## ZrO2:Y,Cl (Pbcn, Y cation fraction 6.25%, Cl anion fraction 3.12%), stress-free, one quasi-random Zr30Y2O62Cl2 cell
r2SCAN meta-GGA results
remark: not checked against measurements
calculated band gap (counting any defect levels): 4.7 eV

## tetragonal (P42/nmc) phase of HfO2 doped with Y on 6.25% of cation sites, with 1.56% of the O sites vacant for charge compensation, clamped to the polar phase's (111) plane at -2% biaxial strain, in its own lowest orientation, one quasi-random Hf30Y2O63 cell
DFT (PBEsol) results
remark: not checked against measurements; the tetragonal cell is distorted, and is tetragonal only on average
calculated band gap (counting any defect levels): 4.3 eV

## Hf0.5Zr0.5O2 (polar orthorhombic Pca2₁) doped with Er on 6.25% of the cation sublattice and charge-balanced by vacancies on 1.56% of O sites, clamped to the polar phase's (111) plane at -2% biaxial strain, in its own lowest orientation, one quasi-random Hf15Zr15Er2O63 cell
DFT-LDA results
remark: not checked against measurements; 4f levels left out
calculated band gap (counting any defect levels): 3.3 eV

## antipolar orthorhombic (Pbca) ZrO2 with uncompensated vacancies on 1.56% of the O sites, clamped to the polar phase's (001) plane at 0% biaxial strain, in its own lowest orientation, Zr32O63 cell
HSE06 on r²SCAN+rVV10 geometries results
remark: not checked against measurements
calculated band gap (counting any defect levels): 2.3 eV

## parallel bilayer of H-WTe2 on PtS2 in AbC BcB stacking, sites lettered from the bottom, anions in capitals, strained to a common lattice
rev-vdW-DF2 results
remark: not checked against measurements
calculated band gap: 0.5 eV

## tetragonal (P42/nmc) Hf0.5Zr0.5O2 with Ga on 9.38% of the cation sites and V on 9.38% of the cation sites, stress-free, one quasi-random Hf13Zr13Ga3V3O64 cell
HSE06 on r²SCAN+rVV10 geometries results
remark: not checked against measurements; the tetragonal cell is distorted, and is tetragonal only on average
calculated band gap (counting any defect levels): 3.7 eV

## polar orthorhombic (Pca21) Hf0.5Zr0.5O2 with Al on 6.25% of the cation sites and Cl on 3.12% of the anion sites, stress-free, one quasi-random Hf15Zr15Al2O62Cl2 cell
DFT (PBEsol) results
remark: not checked against measurements
calculated band gap (counting any defect levels): 3.9 eV

## Mg/Zr co-doped rocksalt Al0.75Sc0.25N with 4.17% Mg and 4.17% Zr on the cation sites, stress-free, one quasi-random Al32Sc12Zr2Mg2N48 cell
HSE06 on r²SCAN+rVV10 geometries results
remark: this method missed its lab check
calculated band gap (counting any defect levels): 2.7 eV

## Hf0.5Zr0.5O2 (polar orthorhombic Pca2₁) doped with Y on 12.5% of the cation sublattice and charge-balanced by vacancies on 3.12% of O sites, (111) film at +2% biaxial strain, one quasi-random Hf14Zr14Y4O62 cell, uniform polarization reversal with oxygen crossing the cation planes, through Pbcm
HSE06 on r²SCAN+rVV10 geometries results
remark: the polar phase is strongly distorted
calculated band gap (at the transition state): 4.8 eV

## ML ZrS2/ML Al2Se3 vdW heterostructure (Al2Se3 in the polar α-In2Se3 phase), 1×1 on 1×1 cells, the polar layer strained to fit, the polar layer's dipole away from ZrS2, which lies on its sixfold side
optB86b-vdW results
remark: not checked against measurements
calculated band gap: 0.9 eV

## antipolar Pbca phase of HfO2 with Ba substituted on 6.25% of the cation sites and 3.12% of the O sites vacant for charge compensation, clamped to the polar phase's (111) plane at -2% biaxial strain, in its own lowest orientation, one quasi-random Hf30Ba2O62 cell
r²SCAN+rVV10 results
remark: not checked against measurements
calculated band gap (counting any defect levels): 4.6 eV

## wurtzite-type AlN with magnesium substituted on 37.5% and molybdenum on 12.5% of the cation sites, stress-free, one quasi-random Al24Mg18Mo6N48 cell
DFT-LDA results
remark: the same calculation in HSE06 missed its lab check; an electronic state is unsure; a structure has almost no gap, so the k-mesh may be too coarse
calculated band gap (counting any defect levels): 0.0 eV